Calculated properties

When a SiH3SiH2 adsorbate on Si-terminated NbSi2(10-12) bearing 16.9 Nb atoms nm⁻² (surface cell area 1.53 nm²) is calculated with rev-vdW-DF2 (remark: the surface itself rearranges; the layer rearranges into a lower form than its reference; an adsorbed state may be short-lived; the layer is metastable), the net Bader charge of the adsorbate is -0.91 e, the adsorption-induced work function shift Δφ is 0.06 eV and the highest harmonic wavenumber of the adsorbate is 2152 cm-1.
We ran rev-vdW-DF2 on the reaction NiCp(NO)* → Ni(Cp)* + NO* on Si-terminated NiSi2(111) precovered with 5.2 I per nm² (surface cell area 1.15 nm²) (remark: this method missed its lab check on clean surfaces' barriers; it binds differently on the clean surface) and found that its ΔEa,app (covered − clean), with gas-phase reference states is 0.87 eV.
When Mg on Si's site next to Mg on Si's site in alpha-quartz SiO2 (P3221) (charge -1, spin 1/2, about C1 symmetry, nucleus: O with 1 Si at 1.56 Å and 1 Mg at 1.88 Å, 2.49 Å from the atom with the most spin) is calculated with PBEsol on HSE06 geometries, the isotropic hyperfine interaction with the oxygen-17 nucleus is -15.5 MHz, the electron–nuclear dipolar coupling constant T for ¹⁷O (A∥ = A_iso + 2T) is -10.7 MHz, the ¹⁷O CQ is -2.00 MHz and the net spin within the atom's Voronoi cell is 0.069 electrons.
When Hf-site Ta in HZO (HfZrO4) (Pc, no. 7) (total spin moment of 1 μB in the -2 charge state and 0 μB in the -3 charge state) is calculated with HISS (remark: one charge is never the lowest (negative U)), the mass-weighted displacement ΔQ between charge states -2 and -3 is 8.49 amu^½ Å and the maximum atomic displacement between charge states -2 and -3 is 0.53 angstrom.
When N-site As in aluminum nitride (AlN) (total spin moment of 2 μB in the +2 charge state and 1 μB in the +1 charge state) is calculated with HSE06 (remark: the spin is unsure), the ε(+1/+2) − Ev is 0.62 eV and the Ec − ε(+1/+2) is 4.98 eV.
We ran DD-PBE0 on HSE06 geometries on the F-Te pair (F(i)–Te(Si)) in silicon (Si) (charge 0, spin 1/2, about C3v symmetry, nucleus: Si with 4 Si at 2.35 to 2.36 Å, 3.68 Å from the atom with the most spin, mean of 6 alike) (remark: the cell is far too small for this state; sensitive to the k-mesh; the isotropic part lacks core polarization) and found that its isotropic ²⁹Si hyperfine parameter A_iso is -12.3 MHz and its A_dip(²⁹Si) (A∥ = A_iso + 2A_dip) is -0.55 MHz.
We ran r²SCAN+rVV10 on polar orthorhombic (Pca21) HfO2 with Mg on 6.25% of the cation sites and compensating vacancies on 3.12% of the O sites ((111)-oriented film at +2% epitaxial strain, biaxial, one Hf30Mg2O62 special quasirandom structure, uniform switching through the Pbcm phase, oxygen ions passing through the cation planes) (remark: this method missed its lab check; real films switch at far lower fields) and found that its intrinsic Ec from the steepest slope of the path (forward) is 22.9 MV/cm and its theoretical intrinsic coercivity from the steepest slope of the polarization-reversal path, backward is 17.0 MV/cm.
When the reaction Si3H8* → SiH3SiH2* + SiH3* on Co/Si-terminated CoSi(100) precovered with 1.3 iPr-amd per nm² (1.56 nm² cell, iPr-amd: N,N'-diisopropylacetamidinate) is calculated with RPBE//rev-vdW-DF2 (remark: the clean surface's cell may differ in width), the ΔEa,app (covered − clean), with gas-phase reference states is 1.03 eV.
We ran DD-PBE0 on HSE06 geometries on the Cl-B pair (Cl(C)–B(C)) in 4H-silicon carbide (P6_3mc, no. 186) (4H polytype, charge +1, spin 1/2, on the hexagonal site of C and the quasi-cubic site of C, about Cs symmetry, nucleus: Si with 3 C at 1.83 to 1.84 Å, 1 Cl at 2.49 Å and 3 Si at 2.61 to 2.62 Å, with the most spin) (remark: the isotropic part lacks core polarization) and found that its isotropic ²⁹Si hyperfine parameter A_iso is -156 MHz and its A_dip(²⁹Si) (A∥ = A_iso + 2A_dip) is -46.5 MHz.
When an O atom (bonded to 2 In and 2 Zn; to 2 In and 1 Zn without the defect; 3.75 Å from the defect) at interstitial H (charge +1; as a hydroxyl; nearest metals Zn at 2.4 Å, Zn at 2.4 Å, Zn at 2.5 Å, In at 2.7 Å and Zn at 2.7 Å) in amorphous In-Zn oxide (In:Zn = 1:5) is calculated with LAK on r²SCAN geometries (remark: such values missed their lab check; a learned potential made the glass), the C_Q (e²qQ/h) of ¹⁷O is -3.01 MHz.
We ran r²SCAN on HSE06 geometries on a Pt interstitial in gallium arsenide (GaAs) (charge +1, spin 1/2, about C1 symmetry, nucleus: As with 1 Pt at 2.36 Å and 3 Ga at 2.44 to 2.75 Å, with the most spin) (remark: the isotropic part lacks core polarization; in a test radical the isotropic part was over 25% off the all-electron value) and found that its ⁷⁵As isotropic hyperfine coupling constant a_iso is 64.9 MHz and its ⁷⁵As dipolar hyperfine coupling A_dip (A∥ = A_iso + 2A_dip) is 133 MHz.
We ran PBEsol on HSE06 geometries on the C-C pair (C(O)–C(O)) in monoclinic zirconia (P2_1/c, no. 14) (charge +1, spin 1/2, on the O site with 3 Zr at a mean 2.09 Å and the O site with 3 Zr at a mean 2.09 Å, about C1 symmetry, nucleus: C with 1 C at 1.29 Å and 3 Zr at 2.33 to 2.67 Å, part of the defect and with the most spin) and found that its isotropic ¹³C hyperfine coupling constant is 1.89 MHz, its b(¹³C) (where A∥ = a + 2b) is 16.1 MHz and its net spin within the atom's Voronoi cell is 0.213 electrons.
We ran PBEsol (partly with r²SCAN force constants) + T-matrix and Boltzmann transport on Te-site Sb in zinc telluride (ZnTe) (defect charge -1, concentration 1e20 cm⁻³, carrier-phonon scattering not included) (remark: the same calculation in r2SCAN missed its lab check on dopants that give free carriers; the defect's scattering is probably a little low; the change in the bonds probably reaches beyond the atoms calculated) and found that its lattice contribution to the thermal conductivity at 200 K is 33.0 W/(m K), its lattice contribution to the thermal conductivity at 400 K is 14.1 W/(m K) and its lattice contribution to the thermal conductivity at 600 K is 8.23 W/(m K).
We ran DD-PBE0 on r²SCAN geometries on an Rh atom inserted into amorphous Al2SiO5 (net charge -1, Fermi energy at midgap, cell average over ground-state sites) (remark: not checked against measurements; a learned potential made the glass) and found that its solution energy referenced to the isolated Rh atom is -0.14 eV.
We ran PW6B95-D3(BJ)//ωB97X-D3(BJ) on the gas-phase protolysis NbCp(CO)4 + HCOOH → Nb(HCOO)(CO)4 + CpH (remark: the same calculation in ωB97M-V missed its lab check on activation energies) and found that its ΔH‡ (298 K, singlet path, vs. separated reactants) is 150.0 kJ/mol.
We ran r2SCAN on Cr solute at the Σ5(210)[001] STGB in bcc Mo (Mo substitutional site, 0.3 Å off the boundary plane, 1 solute/0.89 nm²) (remark: this method missed its lab check) and found that its solute binding energy relative to a substitutional site in bulk Mo, negative if bound is -0.48 eV.
When the reaction SiH3N(CH3)2* → SiH2N(CH3)2* + H* on Ni-terminated δ-Ni2Si(100) (axes b < a < c) precovered with 2.9 PF3 per nm² (1.05 nm² cell) is calculated with r²SCAN+rVV10//rev-vdW-DF2 (remark: the same calculation in rev-vdW-DF2 missed its lab check on clean surfaces' barriers; the layer rearranges into a higher form than its reference, and a lower one may exist; an adsorbed state may be short-lived; it may split as it lands), the transition-state energy relative to the adsorbed reactant is 0.08 eV.
When the reaction La(NMe2)2* + Cl* + HNMe2(g) → La(NMe2)3* + HCl(g) at a top La atom (originally bonded to 8 Cl) on (10-10) LaCl3 surface (1.96 nm² surface cell) is calculated with HSE06-D3(BJ)//r²SCAN+rVV10 (remark: not checked against measurements; a state may be metastable), the ΔE_rxn for the ligand-uptake step is 1.97 eV.
When an ordered monolayer of the sulfonic acid C18H38O3S (R-SO3H → RSO3* + ½ H2, R = octadecyl) on bare Ir(111) (5.24 molecules per nm², 1 per cell) is calculated with rev-vdW-DF2, the gauche defect count of the molecular tails is 0 per cell, the mean number of adsorbate–substrate bonds is 3 per molecule and the mean d(O_mol–Ir_surf) is 2.27 angstrom.
When the reaction Si2H6* + F* → SiH3SiH2* + HF* on Si-terminated IrSi(011) (axes b < a < c) precovered with 5.1 F per nm² (surface cell area 1.57 nm²) is calculated with rev-vdW-DF2 (remark: this method missed its lab check on clean surfaces' barriers; an adsorbed state may be short-lived; it may split as it lands; the surface itself rearranges; the layer rearranges into a higher form than its reference, and a lower one may exist; the barrier may be too high, as the path starts above the reactants' lowest state; the saddle has no imaginary mode on a rigid slab; DFT didn't follow the whole path), the Ea relative to separately adsorbed reactants is 0.79 eV.
We ran DD-PBE0 on O interstitial in amorphous In-Ga-O (In:Ga = 3:1) (mean across sites) (remark: a learned potential made the glass; not checked against measurements; it may sooner change its charge at most sites; a lower hop is often missed) and found that its lowest single-hop barrier (charge 0, the O-O bond passes to another pair of O) is 1.48 eV.
When an N atom (in C2H6N; bonded to 2 C, and to Si of the surface) of reacted Hf(NMe2)4 (split into C6H17HfN3 (on N and Si), H (on N) and C2H6N (on Si)) on clean β-Si3N4(10-10) surface (surface coverage 0.76 nm⁻²) is calculated with r²SCAN+rVV10 (remark: other products may be lower), the bond distance R(N–C) is 1.46 angstrom, the d(N–Si_surf) is 1.72 angstrom and the height relative to the topmost heavy atom of the surface before adsorption is 2.1 angstrom.
We ran r²SCAN+rVV10 on an adsorbed P monomer on ML 1T-PtSe2 (remark: the adatom is metastable, as it's lower once it enters or rearranges the surface) and found that its nearest Se neighbor distance at the minimum-energy binding site is 2.21 angstrom, its height above the topmost atom of the clean surface at the most stable adsorption site is 0.99 angstrom, its net Bader charge at the lowest-energy adsorption site is 0.26 e and its adatom local spin magnetic moment, magnitude, by Hirshfeld analysis at the energetically most favourable site is 0.56 μB.
When Ga diffusion along the (10-12)[1-210] symmetric tilt grain boundary in hcp Ru is calculated with r2SCAN (remark: this method missed its lab check), the relative energy of substitutional Ga, referenced to the most stable Ga state there is 0.00 eV, the relative energy of the substitutional Ga–vacancy pair on Ru sites, referenced to the most stable Ga state there is 1.26 eV and the Ga interstitial(cy) energy relative to the Ga ground-state configuration there is 3.73 eV.